Simulation summary

According to r²SCAN+rVV10, I-MoCu2S4 has a net moment of 0.00 μB/atom.
According to DFT (r2SCAN), Sn2BF7 [C2/c] has a net moment of 0.00 μB/atom.
According to DFT (r2SCAN), the Mn-Ag-Au compound Mn3AgAu [P4/nmm] has a volume of 15.9 Å³/atom.
At the r²SCAN+rVV10 level, the bismuth tin telluride BiSnTe [P3m1] shows an energy of formation of -0.01 eV/atom.
At the DFT (r2SCAN) level, SrPtP [I41md] shows an energy of formation of -1.23 eV/atom.
According to DFT (PBEsol), the rubidium potassium terbium fluoride Rb2KTbF6 [R3] (remark: 4f moments left out) has a net moment of 0.00 μB/atom.
At the DFT (r2SCAN) level, the Pd-Mn-In compound Pd2MnIn [Fm-3m] shows a root-mean-square Fermi velocity of 9.11 10⁵ m/s.
At the a fit to the RPA's screening (on r²SCAN's bands) level, the mercury aluminum sulfide HgAlS2 [P2_1/c] shows an inverse range of the screening of 1.24 Å⁻¹.